Crystal; Symmetry; Case; Functional; Remark; Result
gaseous NbCl5(AsH3); -; name: (arsine)pentachloroniobium; G0W0@ωB97X-D3(BJ)//ωB97X-D3(BJ); not checked against measurements; "ionisation energy of occupied level 7, counted from the highest, degenerate levels grouped 14.0 eV; ionisation energy of occupied level 8, counted from the highest, degenerate levels grouped 14.0 eV; ionisation energy of occupied level 9, counted from the highest, degenerate levels grouped 14.2 eV; ionisation energy of occupied level 10, counted from the highest, degenerate levels grouped 14.6 eV; ionisation energy of occupied level 11, counted from the highest, degenerate levels grouped 22.1 eV; ionisation energy of occupied level 12, counted from the highest, degenerate levels grouped 24.7 eV"
(0001) GeTe surface; R3m, No. 160; polar rhombohedral structure, 18.4 Å slab, relaxed in the 1×1 cell, cut between atomic planes 2.24 Å apart, with Ge outermost on one side and Te on the other, on the side cut with Te outermost, for the outermost Te atom; r2SCAN; may depend on the slab's thickness; "outward displacement from the ideal bulk position 0.11 Å; in-plane displacement from the bulk position 0.00 Å; QTAIM atomic charge -0.35 e; closest Te-Ge contact 2.794 Å"
initially bare α-MoO3(010), after replacing 0.8 O per nm² by S; -; reaction O(surface) + H2S(g) → S(surface) + H2O(g), 1.29 nm² surface cell; r2SCAN+rVV10; "not checked against measurements; the slab may be too thin"; average reaction energy from zero to this coverage -0.11 eV
single Co adatom on Ta(110) with Au in a quarter of its top layer; -; -; PBEsol; "not checked against measurements; the added element's arrangement is assumed"; "adatom migration barrier for hopping in the most favourable direction 0.991 eV; E_a (exchange mechanism, adatom with surface atom) 0.829 eV"
2H-AlN; -; N-site Se, overall spin moment 0 μB when the defect charge is +1, 1 μB when it is 0; HSE06; "from an extrapolated curve; such values missed their lab check"; "relaxation energy in charge state 0, from the equilibrium geometry of charge state +1 1.23 eV; mean number of phonons emitted (Huang–Rhys factor) on relaxing in charge state 0 from the charge +1 geometry 23"
HCHO(ads) → HCO(ads) + H(ads) on Al/Cu-terminated η2-CuAl(001) in the b < c < a axis setting; -; -; harmonic transition-state theory on rev-vdW-DF2; this method missed its lab check on barriers; "log₁₀ of the forward rate constant k_f (s⁻¹) at 200 °C 5.2; log₁₀ of the forward rate constant k_f (s⁻¹) at 300 °C 6.6; log₁₀ of the forward rate constant k_f (s⁻¹) at 400 °C 7.5; log10(k_rev/s⁻¹) at 300 °C, per site at unit coverages 11.4; reactive sticking coefficient at 300 °C (log10) 0.0"
La-doped tetragonal (P42/nmc) ZrO2 with La on 12.5% of cation sites and compensating vacancies on 3.12% of O sites; -; in-plane lattice fixed to the polar phase's (001) plane at 0% biaxial strain, most stable orientation of this phase, one Zr28La4O62 special quasirandom structure; r2SCAN; "the same calculation in r2SCAN+rVV10 missed its lab check; the polar phase is strongly distorted; the tetragonal cell has distorted in this method"; relative energy (polar Pca2_1 film = 0) -25.5 meV per formula unit
amorphous oxide of Ga and Zn in the atomic ratio 5:1; -; "O atom (bonded to 3 Ga; 1.42 Å from the defect) at an O vacancy (charge +2; the missing O was bonded to 3 Ga; nearest metals Ga at 1.6 Å, Ga at 2.2 Å, Ga at 2.6 Å, Ga at 3.3 Å and Ga at 3.4 Å)"; r2SCAN; "not checked against measurements; a learned potential made the glass; includes a lasting rearrangement of the glass; without the cell's charged background, about 0.2 eV higher per unit of positive charge; with the core hole its sign may differ"; "initial-state O 1s binding energy relative to the average for oxygen in the defect-free film -0.16 eV; defect-induced initial-state shift in the O 1s binding energy of the same atom 0.11 eV"
the gas-phase ligand exchange HfCl4 + BBr3 → HfBrCl3 + BBr2Cl; -; -; ωB97X-D3(BJ); -; "TS entropy at 298 K and 1 bar relative to separated reactants (singlet pathway, step 1 of 2) -161.1 J/(mol K); ΔZPVE (TS minus isolated reactants, singlet PES, step 1 of 2) 0.5 kJ/mol"
PtCl2(CO)···H2S precursor complex on the gas-phase oxidative-addition pathway to PtH(SH)Cl2(CO); -; S = 0; PW6B95-D3(BJ)//ωB97X-D3(BJ); not checked against measurements; relative enthalpy ΔH at 298 K (isolated reactants taken as zero) -138.5 kJ/mol
reaction Hf(N(CH3)2)3(Cp)* → Hf(cyclo[CCHCHCHCH])(N(CH3)2)3* + H* on Si-terminated HfSi(210) (axes b < c < a); -; -; r2SCAN+rVV10//rev-vdW-DF2; the same calculation in rev-vdW-DF2 missed its lab check; "E_TS − E_IS, with the adsorbed reactant as initial state 0.78 eV; transition-state level on the energy profile, with the gas-phase reactant as zero -1.02 eV"
m-ZrO2; -; defect pair of Zr-site Sr and Zr-site Nb, charge 0, spin 1/2, about C1 symmetry, nucleus: Zr with 7 O at 1.98 to 2.49 Å, 2.1 Å from the atom with the most spin; r2SCAN on HSE06 geometries; "this charge is never the stable one; the isotropic part lacks core polarization; in a test radical the isotropic part was over 25% off the all-electron value"; axial hyperfine parameter b of ⁹¹Zr (defined by A∥ = a + 2b) -1.00 MHz
HfSiO4; I4_1/amd, No. 141; defect pair of Si-site P and Si-site B, charge +1, spin 1/2, about Cs symmetry, nucleus: P with 4 O at 1.54 Å, part of the defect, 5.03 Å from the atom with the most spin; PBEsol on HSE06 geometries; "the isotropic part lacks core polarization; in a test radical the isotropic part was over 25% off the all-electron value"; "³¹P isotropic hyperfine interaction a_iso -0.42 MHz; b(³¹P) (A∥ = a + 2b) 0.25 MHz"
near-interface V_S, amorphous SiO2 on 1L MoS2; -; depth 1.5 Å in the MoS2 monolayer from interface 1, 3 Mo neighbours; TASK; "one site in one model; shallow levels aren't counted; a broken-symmetry spin state"; "energetically favored charge state with E_F at the top of the valence band of monolayer MoS2 0.00 e; thermodynamically stable charge state q at E_F = E_c of monolayer MoS2 -1 e"
product complex of the gas-phase ligand exchange Cu(dmap)2 + Al(CH3)3 → Cu(dmap)(CH3) + Al(dmap)(CH3)2; -; "doublet; dmap: 1-dimethylamino-2-propoxide"; ωB97X-D3(BJ); -; "Cu–O distance (bond broken in the reaction) 2.16 Å; copper-oxygen bond order from Mayer analysis for the bond that the reaction breaks 0.46; Al–C distance (bond broken in the reaction) 4.38 Å; aluminum-carbon bond order from Mayer analysis for the bond that the reaction breaks 0.00; Cu–C distance (bond formed in the reaction) 1.96 Å; Mayer bond index of the Cu-C bond that the reaction creates 1.03"
Si4O5N2 on (001) silicon; -; "regular Si-Si bond with added F (charge +1; 0.9 Å into the Si from the interface; nearest its centre are F at 0.4 Å, Si at 1.8 Å and Si at 2.0 Å) in a stack"; PBEsol on HSE06 geometries; "atoms' shifts narrowly missed their lab check; one small model of the interface"; "defect-induced initial-state O 1s core-level shift for one atom 4.4 Å from the defect center 0.32 eV; defect-induced initial-state Si 2p core-level shift for one atom 5.0 Å from the defect center 0.27 eV; defect-induced initial-state Si 2p core-level shift for one atom 5.1 Å from the defect center 0.30 eV; defect-induced initial-state Si 2p core-level shift for one atom 5.4 Å from the defect center 0.93 eV"
near-interface Se vacancy with one extra N atom in the a-Al2O3/1L WSe2 stack; -; 1.6 Å from interface 1 in monolayer WSe2; r2SCAN+rVV10; "one site in one model; shallow levels aren't counted; includes a wider rearrangement of the stack"; "energetically favored charge state with E_F at the top of the valence band of monolayer WSe2 0.00 e; thermodynamically stable charge state q at E_F = E_c of monolayer WSe2 -1 e"
dissociative electron attachment channel of gaseous Ir(allyl)(CO)2 that forms the Ir(CO)2⁻ anion and releases the allyl radical; -; -; CCSD(T)//ωB97X-D3(BJ); not checked against measurements; E_th (thermochemical, 0 K) 1.38 eV
amorphous InGaZnO_x (In/Ga/Zn molar ratio 3/2/1); -; Ga atom (bonded to 4 O at 1.80 to 1.89 Å), quenched, defect-free, sample ID 5; HSE06 on r2SCAN geometries; "such values missed their lab check; a learned potential made the glass; the sign means little, as η is near 1"; ⁷¹Ga QCC (C_Q) -23.0 MHz
interstitial H near the interface of Hf0.5Zr0.5O2/SiO2 on Si(001); -; at 1.7 Å from interface 2 into a-SiO2 (first a-SiO2/Hf0.5Zr0.5O2 interface), q = +1: bonded to 1 O, q = -1: bonded to 2 Hf; HISS; "one site in one model; one charge is only metastable; its depth differs with its charge; the same calculation in HSE06 missed its lab check"; 0/-1 trap level above the silicon valence band edge -1.58 eV
self-standing CeO2(100) film of 6 cationic layers derived from the bulk Fm-3m fluorite structure; -; each surface carrying 3 added HF per 29 Å²; HSE06 on r2SCAN+rVV10 geometries; "this method missed its lab check; some molecules are loosely bound and turn easily; sensitive to the arrangement of H; the k-mesh can miss a band edge"; ionization energy (IE) from the bulk VBM to the mean vacuum level of the two faces 8.44 eV
amorphous In-Ga oxide (In:Ga = 3:1); -; O atom (neighbours In at 2.06 Å (which has 5 O), In at 2.14 Å (5 O), In at 2.14 Å (5 O)), defect-free, quenched sample 8, 1 eV broadening, energy scale calibrated to ZnO's measured peak; r2SCAN with a full core hole; "such values missed their lab check; a learned potential made the glass"; X-ray absorption peak energy E_p (O K edge, 5th of 5 peaks) 546.6 eV
wurtzite GaN; P63mc; Sc on Ga's site next to interstitial N, charge +2, spin 1/2, about Cs symmetry, nucleus: Ga with 4 N at 1.91 to 2.01 Å, 4.54 Å from the atom with the most spin, mean of 2 alike; DD-PBE0 on HSE06 geometries; the sign means little, as η is near 1; ⁶⁹Ga nuclear quadrupole coupling eQV_zz/h 19.6 MHz
iridium oxide IrO2; P4_2/mnm, No. 136; V_Ir–N complex, N with 1 O neighbours, host O displaced off lattice sites, vacancy formation included, N from N2 gas, removed Ir referenced to the pure element; PBEsol on rescaled r2SCAN geometries; not checked against measurements; "E_sol (no ZPE) 4.04 eV; solution energy including r2SCAN zero-point energy 4.12 eV"